DFT results

crystal  space group  system  theory  remark  result
monoclinic As2 Cs2 In2 O1  C2/m  -  DFT (LDA)  -  volume 28.1 Å³/atom
FrScSe2  P63/mmc  Ra substituting for Fr, 1 in 8  hybrid DFT (HSE06)  doubtful: the k-mesh, or the interpolation on it, may be too coarse  net spin moment of the cell 0.500 μB
tetragonal Cu2 Hg1 Sn1 Te4  I-42m  Cr_Sn defect, site fraction 1/4  hybrid DFT (HSE06)  doubtful: the moment doesn't fit the electron count, so bands are partly filled on this k-mesh  calculated gap between filled and empty levels 0.000 eV; net spin moment of the cell 2.25 μB; largest spin moment on one atom 3.510 μB
orthorhombic C5 Ge3 Pb4 Si4  Imm2  -  WC  -  calculated band gap 0.00 eV
cubic In2 La6 N1  Fm-3m  As_N defect, site fraction 1/4  hybrid DFT (HSE06)  -  density of states within about 0.4 eV of the Fermi level 0.690 states/eV per atom
orthorhombic As4 La1 Y3  Cmmm  Y_La⁰ defect, 32-atom simulation cell, with respect to the elemental phases  hybrid DFT (HSE06)  doubtful: it includes the strain energy of another functional's geometry  formation energy -0.03 eV
rhombohedral As1 Ni2 O6 Sc1  R3  Cd_Sc defect, site fraction 1/4  hybrid DFT (HSE06)  doubtful: it includes the strain energy of another functional's geometry  substitution energy 8.30 eV
orthorhombic Al1 Ca5 Zn2  Fmmm  V_Al⁰ defect, 32-atom simulation cell, with respect to the elemental phases  r2SCAN+D3(BJ)  -  formation energy 1.15 eV
D03-ordered Fe3Al  -  Ga_Fe defect (next to 8 Fe), Ga doping level: 16.7%  PBEsol+SOC  doubtful: the cells may differ in a second way, such as a distortion that only some of them made, so their differences needn't come from the stated change  density of states within about 0.4 eV of the Fermi level 1.032 states/eV per atom; net spin moment of the cell 9.741 μB; largest spin moment on one atom 2.505 μB
hexagonal Cu2 Y1 Zn3  P6/mmm  Cd_Cu defect, site fraction 1/12  HSE12s  -  density of states within about 0.4 eV of the Fermi level 0.392 states/eV per atom
rhombohedral Co1 Fe4 Ge2  R-3m  Al_Fe defect (next to 3 Co, 7 Fe and 4 Ge), site fraction 1/16  DFT (PBEsol)  -  substitution energy 0.33 eV
orthorhombic As1 In3 N1 Sb1  Imm2  Cd_In defect (site 1 of 3), site fraction 1/15  DFT (r2SCAN)  -  lattice constant a 3.949 Å; lattice constant b 4.209 Å; lattice constant c 18.17 Å; mean distance from the doped site to its 2 nearest neighbours 2.299 Å; change in volume per atom -0.690 %
cubic Ga3 Mg1(111)  Pm-3m  slab thickness = 9.5 Å  r2SCAN+SOC  -  work function 3.93 eV
Cu3AgCd2Ge2Se4Te4  P1  -  PET-MAD-S 1.6+D3(BJ) (machine-learned potential)  -  bulk modulus 53 GPa
trigonal Cd3 Mg1 Se2 Te2  P3m1  Cl_Se defect (site 1 of 4), site fraction 1/12  DFT (PBEsol)  doubtful  net spin moment of the cell 0.434 μB; largest spin moment on one atom 0.024 μB
cubic In1 Pd3  Pm-3m  Cu_In defect, Cu doping level: 12.5%  DFT (PBEsol)  -  density of states within about 0.4 eV of the Fermi level 0.818 states/eV per atom
monoclinic Mo1 Ti4  P2_1/m  -  EAM (force field)  doubtful: it relaxed to a cell whose proportions differ from the given one's by over 8%  volume 17.3 Å³/atom
Co4 Fe3  -  (001) thin film, approximately 10 Å thick, {100} in cubic notation  WC  -  net magnetic moment 2.13 μB/atom
monoclinic Al2 As1 In4 P2 Sb3  Pm  -  PET-OMAD-S (machine-learned potential)  -  volume 28.2 Å³/atom
trigonal Ag2 Na1 Se2 Tl1(11-20)  P-3m1  slab thickness = 4.5 Å  HISS+SOC  -  calculated smallest direct gap 2.093 eV
Hg4S2SeTe  I-42m  -  r2SCAN+rVV10  -  calculated gap between filled and empty levels 0.000 eV
orthorhombic C4 N1 Zr5(010)  Immm  slab thickness = 9.3 Å  BEEF-vdW  -  work function 3.69 eV
orthorhombic Co1 La1 Pd1 Sb2  Cmme  -  DFT (r2SCAN)  -  density of states within about 0.4 eV of the Fermi level 0.468 states/eV per atom
Sn3S2Se4  C2/m  -  r2SCAN+D3(BJ)  -  lattice constant a 14.01 Å; lattice constant b 3.774 Å; lattice constant c 8.942 Å; density 5.364 g/cm³; mean distance to the nearest neighbour 2.628 Å; β of the conventional cell 105.4 °
tetragonal Al1 Au2 Ba1 Sn1  P4/nmm  V_Al⁰ defect, 30-atom simulation cell, with respect to the elemental phases  DFT (PBEsol)  -  formation energy 1.41 eV
triclinic La1 N1 O2 Ti1  P1  -  DFT (r2SCAN)  -  lattice constant a 5.553 Å; lattice constant b 5.556 Å; lattice constant c 7.988 Å
HfZr3P4  Pm-3m  As substituting for P (next to 2 Hf and 4 Zr), 1 in 16  mBEEF  -  density of states within about 0.4 eV of the Fermi level 0.441 states/eV per atom
trigonal B1 In1 P2(11-20)  P3m1  slab thickness = 9.0 Å  hybrid DFT (HSE06)  -  calculated band gap 1.22 eV
cubic Ag1 Mg2 Y1(110)  F-43m  slab thickness = 9.9 Å  DFT (PBEsol)  -  density of states within about 0.2 eV of the Fermi level 0.748 states/eV per atom
rhombohedral Ba1 Bi2 O4  R-3m  two-dimensional crystal, 1L  r2SCAN+rVV10  -  electron affinity 1.53 eV
monoclinic Ge1 S1 Se1 Sn1  P2_1/m  -  DFT (LDA)  -  calculated band gap 0.74 eV
LaAu3As2  P-1  Zr substituting for La, 1 in 4  DFT (r2SCAN)  -  density of states within about 0.4 eV of the Fermi level 0.251 states/eV per atom